Computed values

Calculations on the aqueous cleavage of the Si-O bond of Si(CH3)3-OSi(CH3)3 by OH⁻ (3 further explicit waters, etchant at 1 mol/L, associative path) with ωB97M-V/C-PCM//B3LYP-D4 (remark: this method missed its lab check) yield an overall free-energy barrier ΔG‡ (25 °C, largest climb from the reactants or any earlier minimum) of 91.2 kJ/mol and a log10 k (Eyring, per bond, k in s⁻¹, 25 °C, 1 M etchant) of -3.2. Calculations on H2O2-mediated Si–Si oxidation in water at the SiHF-Si edge unit of a Si(100) cluster model (ten-atom Si cage, dangling bonds saturated with hydrogen) (3 further explicit waters, etchant at 1 mol/L, multistep oxidation) with ωB97M-V/C-PCM//B3LYP-D4 (remark: this method missed its lab check) yield an overall free-energy barrier ΔG‡ (25 °C, largest climb from the reactants or any earlier minimum) of 98.4 kJ/mol and a log10 k (Eyring, per bond, k in s⁻¹, 25 °C, 1 M etchant) of -4.4. Calculations on the aqueous cleavage of the Si-O bond of C8H24O4Si4 (SMILES C[Si]1(C)O[Si](C)(C)O[Si:1](C)(C)[O:2][Si](C)(C)O1, between its mapped atoms) by acid hydrolysis with H3O⁺ (3 further explicit waters, etchant at 1 mol/L, an alternative to the lowest path found, direct path with no adduct) with LC-ωPBE-D3(BJ)/SMD//B3LYP-D4 (remark: this method missed its lab check; probably too high, as the hydronium must stay beside the bond) yield an overall free-energy barrier ΔG‡ (25 °C, largest climb from the reactants or any earlier minimum) of 104.0 kJ/mol. With ωB97M-V/SMD//B3LYP-D4, we obtain for Si–H bond cleavage by aqueous H3PO4 in Si(OSiH3)3-H (a cluster model of the native oxide on Si) (3 further explicit waters, etchant at 1 mol/L, associative path) (remark: this method missed its lab check) an overall free-energy barrier ΔG‡ (25 °C, largest climb from the reactants or any earlier minimum) of 113.4 kJ/mol, a log10 k (Eyring, per bond, k in s⁻¹, 25 °C, 1 M etchant) of -7.1 and a log_10 of the per-bond second-order Eyring rate constant (M⁻¹ s⁻¹) at 25 °C in the dilute limit of -7.1. Calculations on the aqueous oxidation of the Si-Si bond of SiH2(OH)-Si(SiH3)2GeH3 (a cluster model of SiGe) by HO2⁻ (3 further explicit waters, etchant at 1 mol/L, multistep oxidation) with ωB97M-V/SMD//B3LYP-D4 (remark: this method missed its lab check) yield an overall free-energy barrier ΔG‡ (25 °C, largest climb from the reactants or any earlier minimum) of 24.2 kJ/mol, a log10 k (Eyring, per bond, k in s⁻¹, 25 °C, 1 M etchant) of 8.6 and a log_10 of the per-bond second-order Eyring rate constant (M⁻¹ s⁻¹) at 25 °C in the dilute limit of 9.9. With r²SCAN-D4/SMD//B3LYP-D4, we obtain for Si–O bond scission in aqueous Si(OH)3-OSiF3, a molecular model of SiO2, by H2O with the aid of H3PO4 (3 further explicit waters, etchant at 1 mol/L, associative path) (remark: this method missed its lab check) an overall free-energy barrier ΔG‡ (25 °C, largest climb from the reactants or any earlier minimum) of 67.6 kJ/mol and a log10 k (Eyring, per bond, k in s⁻¹, 25 °C, 1 M etchant) of 0.9. Calculations on the SiH(SiH3)F-SiH3 + HO2⁻ reaction in water (Si–Si bond oxidation, silicon cluster model) (3 further explicit waters, etchant at 1 mol/L, an alternative to the lowest path found, multistep oxidation) with PBE0-D3(BJ)/SMD//B3LYP-D4 (remark: this method missed its lab check; rough, as a constrained structure stands in for a saddle) yield an overall free-energy barrier ΔG‡ (25 °C, largest climb from the reactants or any earlier minimum) of 44.7 kJ/mol. Calculations on the aqueous cleavage of the In-N bond of In(OH)2(H2O)-NH2 (a cluster model of InN) by OH⁻ (3 further explicit waters, etchant at 1 mol/L, hydrolysis) with LC-ωPBE-D3(BJ)/SMD//B3LYP-D4 (remark: this method missed its lab check; the metal has fewer neighbors than in many solids, so may react far more easily than its film; the metal may hold too few waters; ωB97M-V's barriers on metals are below measured ones) yield an overall free-energy barrier ΔG‡ (25 °C, largest climb from the reactants or any earlier minimum) of 27.7 kJ/mol and a log10 k (Eyring, per bond, k in s⁻¹, 25 °C, 1 M etchant) of 7.9. With ωB97M-V/C-PCM//B3LYP-D4, we obtain for the aqueous cleavage of the Si-O bond of Si-OH at a corner of the cube Si8O12, whose other corners bear H (a cluster model of SiO2) by HF with H3O⁺ (3 further explicit waters, etchant at 1 mol/L, its parts already together, an alternative to the lowest path found, associative path) (remark: this method missed its lab check) an overall free-energy barrier ΔG‡ (25 °C, largest climb from the reactants or any earlier minimum) of 93.5 kJ/mol. Calculations on aqueous-phase Si–N bond cleavage by H2O in the silicon nitride model cluster Si(NH2)2F-NH2 (3 further explicit waters, in pure water, an alternative to the lowest path found, associative path) with DLPNO-CCSD(T)/CBS//B3LYP-D4 plus ωB97M-V/SMD solvation (remark: this method missed its lab check; ωB97M-V's Si-N barriers are far below those from measured etch rates) yield an overall free-energy barrier ΔG‡ (25 °C, largest climb from the reactants or any earlier minimum) of 79.2 kJ/mol. Calculations on the reaction of the H2PO4⁻ anion with Si(OH)3–OSiH3 (model compound for SiO2) that cleaves the Si–O linkage in water (3 further explicit waters, etchant at 1 mol/L, an alternative to the lowest path found, associative path) with PBE0-D3(BJ)/SMD//B3LYP-D4 (remark: this method missed its lab check) yield an overall free-energy barrier ΔG‡ (25 °C, largest climb from the reactants or any earlier minimum) of 63.5 kJ/mol. Calculations on the aqueous-phase attack of the OH⁻ ion that cleaves the Si–N bond of Si(NH2)3-NHSi(OH)3 (a cluster representing silicon nitride) (3 further explicit waters, etchant at 1 mol/L, associative path) with ωB97M-V/C-PCM//B3LYP-D4 (remark: this method missed its lab check; ωB97M-V's Si-N barriers are far below those from measured etch rates) yield an overall free-energy barrier ΔG‡ (25 °C, largest climb from the reactants or any earlier minimum) of 57.6 kJ/mol and a log10 k (Eyring, per bond, k in s⁻¹, 25 °C, 1 M etchant) of 2.7. Calculations on the aqueous cleavage of the Si-N bond of SiF3-N(SiH3)2 (a cluster model of silicon nitride) by HF2⁻ (3 further explicit waters, etchant at 1 mol/L, associative path) with ωB97M-V/SMD//B3LYP-D4 (remark: this method missed its lab check; ωB97M-V's Si-N barriers are far below those from measured etch rates) yield an overall free-energy barrier ΔG‡ (25 °C, largest climb from the reactants or any earlier minimum) of 26.9 kJ/mol and a log10 k (Eyring, per bond, k in s⁻¹, 25 °C, 1 M etchant) of 8.1. With ωB97M-V/C-PCM//B3LYP-D4, we obtain for Ga–As bond cleavage in Ga(OH)2(H2O)-AsH2 (a cluster model of GaAs) by HCl in aqueous solution (3 further explicit waters, etchant at 1 mol/L, its parts already together, direct path with no adduct) (remark: this method missed its lab check; a lower path may exist; the metal has fewer neighbors than in many solids, so may react far more easily than its film; the metal may hold too few waters; ωB97M-V's barriers on metals are below measured ones) a ΔG‡(25 °C, largest rise from reactants or any earlier minimum, incl. off-path) of 103.7 kJ/mol and a log10 of the Eyring rate constant per bond (s⁻¹) at 25 °C and 1 M preassociated etchant of -5.4. With r²SCAN-D4/SMD//B3LYP-D4, we obtain for the aqueous cleavage of the Si-O bond of SiF2-O in the ring SiF2O(SiH2O)4 (a cluster model of SiO2) by F⁻ (3 further explicit waters, etchant at 1 mol/L, an alternative to the lowest path found, associative path) (remark: this method missed its lab check) an overall free-energy barrier ΔG‡ (25 °C, largest climb from the reactants or any earlier minimum) of 37.7 kJ/mol. With LC-ωPBE-D3(BJ)/SMD//B3LYP-D4, we obtain for the aqueous cleavage of the Ge-Ge bond of Ge(GeH3)(OH)2-GeH3 (a cluster model of germanium) by HCl (3 further explicit waters, etchant at 1 mol/L, its parts already together, an alternative to the lowest path found, direct path with no adduct) (remark: this method missed its lab check; ωB97M-V's barriers for Ge and SiGe are far above those from measured etch rates) an overall free-energy barrier ΔG‡ (25 °C, largest climb from the reactants or any earlier minimum) of 144.7 kJ/mol. Calculations on the aqueous cleavage of the Si-O bond of Si(OH)3-OH by HF (1 further explicit water, etchant at 1 mol/L, associative path) with ωB97M-V/SMD//B3LYP-D4 (remark: this method missed its lab check) yield an overall free-energy barrier ΔG‡ (25 °C, largest climb from the reactants or any earlier minimum) of 77.8 kJ/mol, a log10 k (Eyring, per bond, k in s⁻¹, 25 °C, 1 M etchant) of -0.8 and a log_10 of the per-bond second-order Eyring rate constant (M⁻¹ s⁻¹) at 25 °C in the dilute limit of -0.8. With DLPNO-CCSD(T)/CBS//B3LYP-D4 plus ωB97M-V/SMD solvation, we obtain for Si-Si bond cleavage in Si(OH)3-SiH3 (a cluster model of silicon) by F⁻ in aqueous solution (1 further explicit water, etchant at 1 mol/L, associative path) (remark: this method missed its lab check; with so few waters the separated reactants lie too high, so the etchant seems too reactive) an overall free-energy barrier ΔG‡ (25 °C, largest climb from the reactants or any earlier minimum) of 19.7 kJ/mol and a log10 k (Eyring, per bond, k in s⁻¹, 25 °C, 1 M etchant) of 9.3. With PBE0-D3(BJ)/SMD//B3LYP-D4, we obtain for the aqueous oxidation of the Si-Si bond of SiH3-SiH3 (a cluster model of silicon) by H2O2 with HCl (3 further explicit waters, etchant at 1 mol/L, its parts already together, an alternative to the lowest path found, multistep oxidation) (remark: this method missed its lab check) an overall free-energy barrier ΔG‡ (25 °C, largest climb from the reactants or any earlier minimum) of 145.2 kJ/mol. Calculations on Ga–N bond cleavage in Ga(OH)2(H2O)-NH2 (a cluster model of GaN) by H3PO4 in aqueous solution (3 further explicit waters, etchant at 1 mol/L, a path on which the metal first binds the new group) with LC-ωPBE-D3(BJ)/SMD//B3LYP-D4 (remark: this method missed its lab check; the metal has fewer neighbors than in many solids, so may react far more easily than its film; the metal may hold too few waters; ωB97M-V's barriers on metals are below measured ones) yield an overall free-energy barrier ΔG‡ (25 °C, largest climb from the reactants or any earlier minimum) of 56.8 kJ/mol and a log10 k (Eyring, per bond, k in s⁻¹, 25 °C, 1 M etchant) of 2.8. Calculations on the aqueous oxidation of the Si-Si bond of SiF-Si at a corner of a ten-atom cage cut from silicon and capped with H, as on a (111) face (a cluster model of silicon) by HO2⁻ (3 further explicit waters, etchant at 1 mol/L, multistep oxidation) with PBE0-D3(BJ)/SMD//B3LYP-D4 (remark: this method missed its lab check) yield a ΔG‡(25 °C, largest rise from reactants or any earlier minimum, incl. off-path) of 61.4 kJ/mol and a log10 k (Eyring, per bond, k in s⁻¹, 25 °C, 1 M etchant) of 2.0. With ωB97M-V/SMD//B3LYP-D4, we obtain for the aqueous cleavage of the Si-N bond of Si(OH)3-NHSi(OH)3 (a cluster model of silicon nitride) by HF2⁻ (3 further explicit waters, etchant at 1 mol/L, associative path) (remark: this method missed its lab check; ωB97M-V's Si-N barriers are far below those from measured etch rates) an overall free-energy barrier ΔG‡ (25 °C, largest climb from the reactants or any earlier minimum) of 44.6 kJ/mol, a log10 k (Eyring, per bond, k in s⁻¹, 25 °C, 1 M etchant) of 5.0 and a log_10 of the per-bond second-order Eyring rate constant (M⁻¹ s⁻¹) at 25 °C in the dilute limit of 5.0. With PBE0-D3(BJ)/SMD//B3LYP-D4, we obtain for the aqueous-phase attack of the HF2⁻ ion that cleaves the Si–N bond of Si(OH)F2-NHSiH3 (a cluster representing silicon nitride) (3 further explicit waters, etchant at 1 mol/L, associative path) (remark: this method missed its lab check; ωB97M-V's Si-N barriers are far below those from measured etch rates) an overall free-energy barrier ΔG‡ (25 °C, largest climb from the reactants or any earlier minimum) of 26.4 kJ/mol and a log10 k (Eyring, per bond, k in s⁻¹, 25 °C, 1 M etchant) of 8.2. Calculations on the aqueous cleavage of the Si-Ge bond of Si(GeH3)2F-GeH3 (a cluster model of SiGe) by F⁻ (3 further explicit waters, etchant at 1 mol/L, an alternative to the lowest path found, associative path) with LC-ωPBE-D3(BJ)/SMD//B3LYP-D4 (remark: this method missed its lab check; rough, as a constrained structure stands in for a saddle; ωB97M-V's barriers for Ge and SiGe are far above those from measured etch rates) yield an overall free-energy barrier ΔG‡ (25 °C, largest climb from the reactants or any earlier minimum) of 77.2 kJ/mol.